{"formula": "Ag₂CaSe₄Sn", "sg": "I4̄", "xc": "DFT-LDA", "CBM effective mass [m0]": 0.09}
{"formula": "CsPbO6I", "sg": "P312", "case": "at 5 GPa", "xc": "DFT (r2SCAN)", "ΔV/V [%]": -9.667}
{"formula": "GaMg₇", "sg": "P6̄m2", "xc": "DFT (r2SCAN)", "bulk resistivity at room temperature [μΩ·cm]": 11.6}
{"formula": "Bi₂S₅Sr₂", "sg": "C2/m", "xc": "DFT (PBEsol)", "mean high-frequency relative permittivity": 9.664, "polarization-averaged long-wavelength refractive index": 3.109}
{"formula": "Ga₆LaPd", "sg": "P4/mmm", "xc": "DFT (PBEsol)", "bulk resistivity at room temperature [μΩ·cm]": 22.1}
{"formula": "Cd2HgSTe2", "sg": "I-4m2", "xc": "DFT-LDA", "cell volume per atom [A^3/atom]": 30.1}
{"formula": "InPdPtSc", "sg": "F4̄3m", "case": "-3.6% (111) biaxial strain, out-of-plane dimension fixed", "xc": "hybrid DFT (HSE06)", "electronic density of states near the Fermi level (within about 0.2 eV) [states/eV per atom]": 0.359, "mean magnitude of the group velocity on the Fermi surface [10⁵ m/s]": 8.498, "strain-induced change in total energy [meV/atom]": 52.96, "mean in-plane stress (negative in compression) [GPa]": -14.87}
{"formula": "B₅InP₃Sb₃", "sg": "P3m1", "xc": "r²SCAN+rVV10", "remark": "doubtful: it includes the strain energy of another functional's geometry", "enthalpy of formation [eV/atom]": 0.07}
{"formula": "MgYIr2In2", "sg": "P-3m1", "xc": "BLYP", "cell volume per atom [A^3/atom]": 21.3}
{"formula": "Hg₄Se₄TeZn", "sg": "Imm2", "xc": "Stillinger-Weber (force field)", "lowest Γ-point phonon frequency excluding acoustic modes (imaginary reported as negative) [cm-1]": 35.82}
{"formula": "MoSi₂Ta₃", "sg": "Fmm2", "xc": "r²SCAN+SOC", "cell volume per atom [A^3/atom]": 15.6}
{"formula": "SrCoO6I", "sg": "P312", "case": "on the lattice of SrRhO6I", "xc": "hybrid DFT (HSE06)", "calculated direct gap Eg,dir [eV]": 4.047}
{"formula": "GeSb₂Sc₂Te₇", "sg": "P3̄m1", "xc": "rVV10", "remark": "without LO-TO splitting", "maximum zone-center phonon frequency (no LO-TO splitting) [cm-1]": 221}
{"formula": "Pb₅Sn₃", "sg": "P4̄3m", "xc": "hybrid DFT (HSE06)", "electronic density of states near the Fermi level (within about 0.2 eV) [states/eV per atom]": 0.132}
{"formula": "Br₆Cu₂Hf", "sg": "R3̄", "xc": "optB88-vdW", "enthalpy of formation [eV/atom]": -1.17}
{"formula": "CaSnO3", "sg": "R-3", "case": "+1% biaxial strain in the (0001) plane", "xc": "DFT (PBEsol)", "lowest Γ-point phonon frequency excluding acoustic modes (imaginary reported as negative) [cm-1]": 150.5, "mean high-frequency relative permittivity": 3.965, "polarization-averaged long-wavelength refractive index": 1.991, "birefringence (ne − no)": -0.110}